Computed values

rev-vdW-DF2 predicts that the reaction Ti(CH3CH(CH2)CH3)CpCl2* + H* → TiCpCl2* + CH3CH(CH3)CH3* on Al-terminated γ-TiAl(110) (remark: this method missed its lab check; the barrier may be far too high, as the path may not begin at the reactant's lowest pose) has an ETS − EIS, with the reactants adsorbed separately as the initial state of 1.35 eV.
ωB97X-D3(BJ) gives gaseous Ru(MeCp)(NH2) (name: amido(methylcyclopentadienyl)ruthenium) a min. Ru-C distance (centre to ligand) of 2.068 angstrom, a maximum centre-to-ligand Ru–C distance of 2.178 angstrom, a ruthenium–nitrogen distance of 1.907 angstrom and a MeCp-Ru-N angle of 147 degrees.
r2SCAN predicts that an O atom (bonded to 1 In and 3 Zn at 1.94 to 2.15 Å) in amorphous InZnO_x (In/Zn = 1/3) (quenched structure 4, no defects) (remark: such values missed their lab check; a learned potential made the glass) has an electric quadrupole coupling constant C_Q of the O-17 nucleus of -2.47 MHz and an EFG asymmetry parameter η of 0.26.
r2SCAN predicts that a gold dopant on an indium site in bixbyite In2O3 (space group Ia-3) (0 charge state, on the indium site with 6 oxygen neighbors between 2.13 and 2.23 Å) has a Q_In (Bader, single atom at r = 3.8 Å from the defect centre) of 1.93 e and a mean Bader charge on 2 In atoms at 3.9 Å from the defect centre of 1.93 e.
PBE0-D3(BJ) on r2SCAN+rVV10 geometries predicts that the reaction Si-CH3 + H2O → Si-OH + CH4 of one molecule with one Si-CH3 bond in Si27C18O45H54 supercell representing low-k OSG (SiCOH) with 2 terminal methyls per 3 Si (for one 1.83 Å Si–C bond selected for low transition-state energy, attacked Si coordinated by 3 O and 1 C, leaving C by 3 H and 1 Si, at 110°, 111° and 113° to the breaking bond) (remark: the same calculation in r2SCAN+rVV10 missed its lab check on reaction energies; the glass is a bond-switching model) has a reaction energy (relative to the gas-phase molecule and pristine glass, by-product in the gas phase, negative if exothermic) of -1.21 eV.
DLPNO-CCSD(T)/CBS//B3LYP-D4 plus ωB97M-V/SMD solvation predicts that Si–N bond rupture upon H3PO4 attack on the silicon nitride model compound Si(OH)3-NH2 in aqueous media (1 further explicit water, etchant at 1 mol/L, associative path) (remark: this method missed its lab check) has a Gibbs energy change ΔG for forming the prereaction complex from the separated reactants at 25 °C of -13.2 kJ mol⁻¹, a Gibbs free energy change at 25 °C from the separated reactants to transition state 1 (Si-O bond-forming step) of -2.1 kJ mol⁻¹, a Gibbs free energy of the intermediate (adduct) relative to the separated reactants at 25 °C of -40.8 kJ mol⁻¹, a G(TS2) − G(separated reactants) for Si–N bond breaking with H transfer at 25 °C of -14.3 kJ mol⁻¹ and a ΔG of the product complex vs. separated reactants (25 °C) of -77.3 kJ mol⁻¹.
r2SCAN molecular dynamics gives the recoil ejection of TiF from the surface of surface obtained by adding 5.6 F atoms per nm² to the bare (100) face of TiN (T = 0 K, supercell area 0.71 nm², one trajectory following a 8.993 eV outward normal recoil of the whole TiF species, with its Ti atom 1.79 Å deeper than the topmost atom and 5 Ti–N bonds to the surface) an increase in potential energy at t = 120.88 fs of 7.16 eV.
RPBE ΔSCF on r2SCAN+rVV10 geometries predicts that a Si atom (in ClSi; bonded to Cl, and to 3 Ir of the surface) of reacted SiH3Cl (split into ClSi (on Ir) and 3 × H (on Ir)) on bare Ir(111) (coverage 0.98 per nm²) (remark: its lab check passed, but had no case like this; other products may be lower) has a BE(Si 2p3/2) relative to the Fermi edge with single-line experimental calibration of 100.35 eV.